DFT results

Compound & Symmetry & Case & Theory & Remark & Result & observed \\
\hline
ordered Sr$_{0.7}$Ca$_{0.3}$ & No. 12 & - & r2SCAN+SOC & - & N(E) within ~0.4 eV of E$_{F}$ 1.165 states/eV per atom & - \\
Mo1 Sn5 & No. 140 & - & PBEsol & - & theoretical energy band gap 0.00 eV & - \\
RuRh2Co & R-3m & - & vdW-DF & - & N(E) within ~0.2 eV of E$_{F}$ 1.227 states/eV per atom; mean magnitude of the group velocity on the Fermi surface 4.315 10⁵ m/s; spin polarisation near the Fermi level -12.68 %; highest spin magnetic moment among all atomic sites 1.620 Bohr magnetons & - \\
La1 O6 Sc2 Y1(010) surface & No. 31 & 11.5 Å thick film & HSE06 & - & theoretical energy band gap 4.80 eV & - \\
Hf1 Ni4 Si4 Ti1 Zr1 & No. 44 & - & PBEsol & - & theoretical energy band gap 0.00 eV & - \\
La5 Ru1 Te4 & - & film, in (001) orientation,, thickness: approx. 10 Å, indexing: ordered cell, substitution: Fe for outermost Ru & HSE06 & - & theoretical energy band gap 0.00 eV & - \\
Br2 Ca3 Cu2 O4 & No. 139 & - & r2SCAN+D3(BJ) & - & lattice parameter a 3.832 Å; lattice constant c 23.39 Å & a = 3.865, c = 23.62 Å (powder) \\
Ni8 Zn3 Zr1 & No. 156 & neutral Zn vacancy (VZn) (next to 12 Ni and 4 Zn), periodic cell with 36 atoms & HSE06 & - & N(E) within ~0.4 eV of E$_{F}$ 0.617 states/eV per atom & - \\
Pt3Ag5 & P4/mmm & (110) surface, 4.0 Å film & r²SCAN & doubtful & N(E) within ~0.2 eV of E$_{F}$ 0.876 states/eV per atom & - \\
C6 Nb1 Si3 Ti2 & No. 156 & neutral Nb vacancy (VNb), periodic cell with 48 atoms & r²SCAN & - & avg. 1NN radial relaxation around the defect (+ outward, − inward) 0.053 Å; largest host-atom relaxation distance 0.133 Å & - \\
CdIn2Se4 & I41/amd & Sn substituting for In, 1 in 8 & PBEsol & - & energy of substitution 0.63 eV & - \\
Co2NiAg & I4/mmm & - & PBEsol & without LO-TO splitting & highest optical phonon frequency at Γ 259 1/cm & - \\
Ti4Ga2CN & P-3m1 & - & r²SCAN & - & N(E) within ~0.4 eV of E$_{F}$ 0.385 states/eV per atom & - \\
ordered Si$_{0.5}$Ge$_{0.3125}$Sn$_{0.1875}$ & No. 8 & - & LDA & - & N(E) within ~0.4 eV of E$_{F}$ 0.104 states/eV per atom & - \\
scandium aluminate perovskite & No. 62 & substitutional Hf impurity at the Al site (HfAl), 1 out of 8 & HSE06 & doubtful: differences from other cells or methods may come from unequal k-meshes, smearings or other settings & highest spin magnetic moment among all atomic sites 0.183 Bohr magnetons & - \\
ordered Mg$_{0.25}$Zn$_{0.75}$S$_{0.25}$Se$_{0.75}$ & No. 8 & - & r2SCAN+D4 & - & atomic volume 22.5 A^3/atom & - \\
Ge3 Nb2 Si3 Ti1 & No. 5 & - & PBEsol & - & atomic volume 14.9 A^3/atom & - \\
Br5 Cs2 Ni1(100) surface & No. 107 & 18.8 Å thick film & HISS & - & highest spin magnetic moment among all atomic sites 1.290 Bohr magnetons & - \\
Cd1 Hg2 S1 Te2(100) surface & No. 44 & 4.5 Å thick film & r²SCAN & - & electron affinity (EA) 4.12 eV & - \\
ordered La$_{4}$As$_{2.5}$P$_{0.5}$ & No. 82 & neutral As vacancy (VAs) (site 2 of 2), periodic cell with 28 atoms & HSE06 & - & N(E) within ~0.4 eV of E$_{F}$ 0.777 states/eV per atom & - \\
MgTaNi2 & P4/mmm & - & r²SCAN & - & lattice parameter a 3.079 Å; lattice constant c 6.244 Å & - \\
Co1 Ni3(100) surface & No. 44 & 4.9 Å thick film & PBEsol & - & γ$_{surf}$ 2.81 J/m2 & - \\
GaAl5PAs5 & R3 & neutral As vacancy (site 3 of 3), 24-atom cell & LDA & doubtful & total magnetization of the cell 0.388 Bohr magnetons; highest spin magnetic moment among all atomic sites 0.045 Bohr magnetons & - \\
As4 Hf2 Ni2 Pt2 Ti1 & No. 6 & substitutional Co impurity at the Ni site (CoNi) (9-fold site), 1 out of 6 & r²SCAN & - & energy of substitution 0.31 eV & - \\
Al1 Ba2 Bi1 O6 & Fm-3m & iridium-for-bismuth substitution, 1 in 4 & LDA & doubtful: the moment doesn't fit the electron count, so bands are partly filled on this k-mesh & total magnetization of the cell 2.518 Bohr magnetons; highest spin magnetic moment among all atomic sites 1.156 Bohr magnetons & - \\
GeTe$_{2}$ (germanium ditelluride) & No. 122 & (110) facet, 20.5 Å thick film & HSE06 & - & theoretical energy band gap 0.53 eV & GeTe2 (phase not stated): optical gap 0.81 eV (film, annealed at 120 °C, partly crystallised, Tauc plot) \\
Al1 Mo1 Pd6 & No. 123 & substitutional W impurity at the Mo site (WMo), 1 out of 4 & HSE06 & - & N(E) within ~0.4 eV of E$_{F}$ 0.281 states/eV per atom; spin polarisation near the Fermi level 44.17 %; total magnetization of the cell 5.712 Bohr magnetons; highest spin magnetic moment among all atomic sites 1.684 Bohr magnetons & - \\
MgY3Pd2CuAl2 & Amm2 & - & PET-MAD-S 1.6 (machine-learned potential) & - & G$_{VRH}$ 31.74 GPa; polycrystalline Young's modulus (Hill) 83.22 GPa; ν$_{VRH}$ 0.311; longitudinal sound speed in the polycrystalline material 4.532 km s⁻¹; transverse sound velocity v$_{t}$ of the polycrystalline aggregate 2.374 km s⁻¹; Debye temperature from elastic wave velocities 289.5 K & - \\
O4 W1 Y1 & No. 15 & neutral interstitial H (H$_{\mathrm{i}}$), 24-atom cell, μ$_{i}$ = μ$_{i}$(pure element) & r²SCAN & - & E$_{form}$ 0.22 eV & - \\
Ag1 S3 Sc1 Sn1(010) surface & No. 63 & 6.8 Å thick film & HSE06 & - & theoretical lowest direct band-gap energy E$_{dir}$ 2.574 eV & - \\
Ni8 Sb1(100) surface & No. 139 & 11.3 Å thick film & PBEsol & - & N(E) within ~0.2 eV of E$_{F}$ 1.564 states/eV per atom; spin polarisation near the Fermi level -57.26 %; highest spin magnetic moment among all atomic sites 0.587 Bohr magnetons & - \\
Mn1 Ni5 & - & film, in (10$\bar{1}$0) orientation,, approximately 7 Å in thickness, {11-20}-oriented with respect to the parent hexagonal axes & BLYP & - & net magnetic moment μ 1.07 μB/atom & - \\